Computed values

MgMn₄Sn (F4̄3m) by rSCAN → density of states within about 0.2 eV of the Fermi level 1.211 states/eV per atom
La₂PtGe (Amm2) by PET-OMat-S (machine-learned potential) → lowest optical phonon at the zone centre (negative if imaginary) 64.59 cm⁻¹